DFT results

When MgAl4 (space group I4/m, #87) is calculated with r2SCAN, the Al–Al nearest-neighbor distance is 2.84 Å and the shortest Mg–Al distance is 2.89 Å.